Simulation summary

Crystal	Symmetry	experiment	Functional	Result
ZnPO₃I	P2₁	-	r²SCAN+rVV10	highest vibration at Γ, without the longitudinal shift 1230 cm⁻¹; strongest Raman line between 120 and 400 cm⁻¹ 185 cm⁻¹; scattering efficiency of the strongest Raman line between 120 and 400 cm⁻¹ 91.3 10⁻⁹ per cm and steradian; scattering efficiency of all the Raman lines between 120 and 400 cm⁻¹, longitudinal ones aside 147.8 10⁻⁹ per cm and steradian; share of the strongest Raman line between 120 and 400 cm⁻¹ in the spectrum's area 29 %
YBiTe	P4/nmm	-	r2SCAN meta-GGA	width of the hyperbolic range of photon energy 1.40 eV; chroma C* 9; lightness L* 65; redness a* 3; yellowness b* -9; least plasma energy over polarisations 0.98 eV
CuTa₂Se₄	Pm	-	DFT (PBE)	density 8.32 g/cm³; energy above competing phases 23 meV/atom; cohesive energy 5.00 eV/atom; states at Fermi level 0.36 per eV per atom
BaCdAs₂O₇	P1̄	-	G0W0 with spin-orbit coupling	computed band gap 5.5 eV
K2Mg(SeO3)2	R-3m	-	r2SCAN meta-GGA	density 3.62 g/cm³; energy above competing phases -12 meV/atom; cohesive energy 4.04 eV/atom
RbCl₃	I4/mcm	-	G0W0 with spin-orbit coupling	computed band gap 5.1 eV
BaAl2TeI6	P1	-	r²SCAN+rVV10	density 4.35 g/cm³; cohesive energy 3.20 eV/atom
SmRhP	I4₁md	-	r2SCAN meta-GGA	energy of formation -1.4 eV/atom
K₂AuAs	Cmcm	-	HSE06, of the electrons alone, at long wavelengths	refractive index 2.467; birefringence 0.629
BaSr₂NiO₄	Immm	-	r²SCAN+U+rVV10	energy of formation -2.5 eV/atom
CsSb₂Br₇	I4/mmm	-	r²SCAN+rVV10	computed least direct gap 0.47 eV
Mo2BH	Cmcm	-	r2SCAN meta-GGA	energy of formation -0.2 eV/atom
LuAgSe₂	R3m	-	DD-r²SCANH with spin-orbit coupling	computed band gap 2.3 eV
Zr₃Pb	I4/mmm	-	r2SCAN meta-GGA	energy of formation -0.2 eV/atom
RbBrO₃	R3m	-	r2SCAN meta-GGA	highest vibration at Γ, without the longitudinal shift 800 cm⁻¹; strongest Raman line between 120 and 400 cm⁻¹ 157 cm⁻¹; scattering efficiency of the strongest Raman line between 120 and 400 cm⁻¹ 79.5 10⁻⁹ per cm and steradian; scattering efficiency of all the Raman lines between 120 and 400 cm⁻¹, longitudinal ones aside 129.9 10⁻⁹ per cm and steradian; share of the strongest Raman line between 120 and 400 cm⁻¹ in the spectrum's area 11 %
Hf2SnGeTe6	Cm	-	r²SCAN+rVV10	energy above competing phases 25 meV/atom
LaO(OH)	P2₁3	-	r2SCAN meta-GGA	net moment 0.0 μB/atom
TlBiS2	R3m	-	a fit to the RPA's screening (on r²SCAN's bands)	inverse range of the screening 1.20 Å⁻¹
CdS	P3m1	CdS (greenockite, hexagonal, P63mc): density 4.82 g/cm³	optB86b-vdW	density 4.81 g/cm³
anatase-type SnO₂	-	SnO2 (P42/mnm): density 6.95 g/cm³ (298 K), cohesive energy 330 kcal/mol (atomization energy per formula unit)	r²SCAN+rVV10	density 6.18 g/cm³; energy above competing phases 103 meV/atom; cohesive energy 4.90 eV/atom
Cs₃CuPdS₄	Cmc2₁	-	r²SCANh	computed least direct gap 1.32 eV; density 4.13 g/cm³
Tl5Se2I	I4/mcm	-	HSE06 hybrid DFT	computed least direct gap 1.03 eV
Nb₆AlTe	P4/nmm	-	r2SCAN meta-GGA	density 7.67 g/cm³; energy above competing phases 49 meV/atom; cohesive energy 5.77 eV/atom; states at Fermi level 0.63 per eV per atom
Y₂O₂S	P6₃/mmc	Y2O2S (P-3m1): density 4.86 g/cm³	r2SCAN meta-GGA	density 4.86 g/cm³; energy above competing phases 12 meV/atom; cohesive energy 6.88 eV/atom